Computed values

DFT-PBEsol run on Y3GaAl3N7 (Cm, #8) finished: average volume per atom = 13.4 Å³ per atom